compound; space group; case; method; result
BiInSeTe2; -; sheet; r2SCAN+D3(BJ); calculated band gap 0.9 eV
InN5Sc4; R-3m; +1.5% uniaxial strain along [11-20], other dimensions held; DFT (r2SCAN); calculated band gap 0.9 eV
plumbous sulfate; Pmn2_1; -; DFT (PBE); volume 16 Å³ per atom
Co3PbSi2Ti3; P-62m; -; MACE-MPA-0 (machine-learned potential); "elastic constant C44 87.34 GPa; Poisson's ratio (Hill average) 0.350; longitudinal speed of sound in a polycrystal 5.137 km/s; transverse speed of sound in a polycrystal 2.467 km/s; elastic Debye temperature 336.4 K"
InN8Sc6Y; Cmmm; +1.5% biaxial strain in the (001) plane; vdW-DF-cx; volume 12 Å³ per atom
MgS2SeZn2; P3m1; -; LAK; formation energy -1.2 eV per atom
HfO8Si2Zr; I-4m2; -; DFT-LDA; calculated smallest direct gap 5.137 eV
Ir2Au2Ga3Al3; Pm; -0.8% uniaxial strain along [001]; DFT-LDA; "longest distance from Au to its first shell of neighbours 3.108 Å; mean transverse strain 0.240 %"